First-principles data

Pt(001) coating on ZrO2(001) (tetragonal zirconia structure) by r2SCAN+rVV10 (remark: this method failed a lab check: a work of adhesion's change between two substrates) => ideal work of separation (W_sep) 1.32 J m-2, work of adhesion (capped at twice the metal surface energy) 1.32 J m-2, contact angle 118 deg
Sr(0001) [P63/mmc]/KCl(100) [Fm-3m] by r2SCAN+rVV10 (remark: this method failed a lab check: work of separation) => separation work 0.179 J m-2
TaB2(10-11) [P6/mmm]/YGe(001) [Cmcm], coincidence cell 2 by r2SCAN+rVV10 => separation work 2.01 J m-2, shortest interatomic distance across the interface 2.25 Å, interfacial contact potential 1.24 eV
SrMg2N2(0001) [P-3m1]/CuGaS2(101) [I-42d] by r2SCAN+rVV10 => separation work 1.09 J m-2, shortest interatomic distance across the interface 1.84 Å, interface dipole barrier -2.09 eV